Computed values

Formula, Space group, System, Theory, Remark, Result, experiment
molybdenum carbide (Mo4C3), #160, -, PBEsol, -, D(E) averaged from about 0.2 eV below to about 0.2 eV above EF 0.531 states/eV per atom; Voigt–Reuss–Hill shear modulus 129.6 GPa; Young's modulus E in the Hill approximation 342.9 GPa; elastic stiffness constant C11 510.2 GPa; elastic stiffness constant C12 193.5 GPa; elastic stiffness constant C13 243.8 GPa, -
Y3Ru2Zn intermetallic, #123, "(1 1 0) facet, t_film = 7.2 Å", LDA, doubtful: it includes the strain energy of another functional's geometry, surface energy 1.7 J/m², -
YLiB4H16, #111, -, GW (G0W0 from r²SCAN), -, computed maximum gap around the Fermi energy 8.824 eV; computed HOMO-LUMO energy gap ΔEHL 8.824 eV, -
indium gallium telluride (InGaTe2), #156, -, HSEsol, -, computed lowest direct bandgap 0.917 eV, -
TiTa intermetallic, #65, "(1 0 0) facet, t_film = 6.9 Å", PBEsol, doubtful, D(E) averaged from about 0.2 eV below to about 0.2 eV above EF 1.918 states/eV per atom, -
magnesium yttrium cobalt oxide (MgY2CoO6), #148, "(11-20) facet, t_film = 5.4 Å", r²SCAN+rVV10, -, ionization potential (IP) 6.1 eV, -
barium magnesium zinc germanide (BaMg2Zn2Ge2), #166, -, r²SCAN+SOC, -, D(E) averaged from about 0.4 eV below to about 0.4 eV above EF 0.203 states/eV per atom, -
PtSnS3Te, #8, "neutral S vacancy (VS) (site 3 of 6), calculated in a cell of 24 atoms", r²SCAN+D3(BJ), -, D(E) averaged from about 0.4 eV below to about 0.4 eV above EF 0.138 states/eV per atom, -
cadmium hafnium fluoride (CdHfF6), -, "film with its surfaces parallel to the (001) planes, ca. 8 Å thick, outermost fluorine exchanged for chlorine", r2SCAN, -, EA 4.3 eV, -
Mg2InBi intermetallic, #59, "Cd-on-In substitution (CdIn), 1 of 8 replaced", N12, doubtful: it includes the strain energy of another functional's geometry, substitution energy E_sub 0.0 eV, -
CaAg2In5 intermetallic, #71, -, vdW-DF-cx, -, D(E) averaged from about 0.4 eV below to about 0.4 eV above EF 0.328 states/eV per atom, -
calcium rhodium hydride (Ca4Rh3H12), #229, "N-on-H substitution (NH) (1-fold site), 1 of 24 replaced", HSE06, doubtful, D(E) averaged from about 0.4 eV below to about 0.4 eV above EF 0.072 states/eV per atom, -
SnGe2Si2, #2, -, BLYP, -, computed maximum gap around the Fermi energy 0.203 eV; computed HOMO-LUMO energy gap ΔEHL 0.203 eV, -
Pd8InAl2 intermetallic, #12, "(1 0 0) facet, t_film = 12.9 Å", r²SCAN+D3(BJ), doubtful: it includes the strain energy of another functional's geometry, surface energy 2.1 J/m², -
AlInNi2Pd2Ti2, #115, "Fe-on-Pd substitution (FePd), 1 of 8 replaced", r²SCAN+rVV10, -, D(E) averaged from about 0.4 eV below to about 0.4 eV above EF 0.713 states/eV per atom, -
iron silicide (Fe3Si4), #12, -, MS1, doubtful: it includes the strain energy of another functional's geometry, E_f -0.1 eV/atom, -
MgLa2 intermetallic, #123, "(1 1 0) facet, t_film = 5.3 Å", HSEsol, -, D(E) averaged from about 0.2 eV below to about 0.2 eV above EF 1.301 states/eV per atom, -
barium indium oxide (Ba4InO), -, "film with its surfaces parallel to the (001) planes, slab thickness of about 9 Å, indexed in the ordered cell, Ba atoms nearest the surface replaced with Ca", HSEsol, -, computed bandgap energy 0.0 eV, -
CdTl2GeSe4, #121, -, HSE06, -, computed bandgap energy 1.3 eV, band gap = 1.71 eV (tetragonal)
Mg3YZn3 intermetallic, #176, "neutral Mg antisite on the Y site (MgY), calculated in a cell of 28 atoms", HISS, -, D(E) averaged from about 0.4 eV below to about 0.4 eV above EF 0.323 states/eV per atom, -
Sc2ZrPd3 intermetallic, #123, "neutral Zr vacancy (VZr), 24-atom cell, chemical potentials of the pure elements", r2SCAN, doubtful, formation energy E_f 1.8 eV, -
MoNaKO2F4, #129, "(1 0 0) facet, t_film = 6.0 Å", BEEF-vdW, -, EA 5.0 eV, -
Ti2Pt2NiCuAl2, P-4m2, -, r²SCAN+rVV10, -, D(E) averaged from about 0.4 eV below to about 0.4 eV above EF 0.568 states/eV per atom, -
Ca6CuPdGa6Sn4, P-62m, -, rMS-RPBEl, -, D(E) averaged from about 0.4 eV below to about 0.4 eV above EF 0.319 states/eV per atom, -
indium aluminum oxide (InAl3O6), #8, -, r2SCAN, -, CBM effective mass 0.35 m_e, -
MoSSe, Pnnm, -, rVV10, -, harmonic mean of the directional hole effective masses 0.881 m_e, -
ScIn2Hf4N7, C2/m, -, vdW-DF2, -, D(E) averaged from about 0.4 eV below to about 0.4 eV above EF 0.176 states/eV per atom, -
Pt2AgAuGa4 intermetallic, #6, -, r2SCAN, -, E_f -0.4 eV/atom, -
MoCoNi2Si5, Imm2, "(010) surface, 3.8 Å film", HSE06, -, E_vac − EF 4.8 eV, -
Co3Ni2 intermetallic, #166, "(11-20) facet, t_film = 3.7 Å", PBEsol, -, E_vac − EF 4.6 eV, -
InSbS, C2/m, -, rVV10, -, B0 20 GPa, -
BiCa4Te2Br, #139, -, r2SCAN, -, computed maximum gap around the Fermi energy 1.445 eV; computed HOMO-LUMO energy gap ΔEHL 1.445 eV, -